{"formula": "SrPdAg4", "sg": "F-43m, cubic", "case": "neutral O in an interstitial position (O_i), 24-atom cell, from the pure elements", "xc": "DFT (r2SCAN)", "energy of formation [eV]": -1.8}
{"formula": "Rb2TeAt6", "sg": "I4/m", "case": "(101) surface, 6.7 Å film", "xc": "DFT-PBEsol", "E_surf [J m-2]": 0.1}
{"formula": "Zn2In3AlO8", "sg": "R-3m, rhombohedral", "xc": "DD-RSH-CAM", "computed widest gap in the density of states around EF [eV]": 4.732, "computed gap between the highest occupied and lowest unoccupied levels [eV]": 4.732}
{"formula": "MgBi2O6", "sg": "P42/mnm, tetragonal", "case": "Mo at the Mg position (Mo_Mg), 1 in 4", "xc": "DFT-PBEsol", "substitutional energy [eV]": -1.0}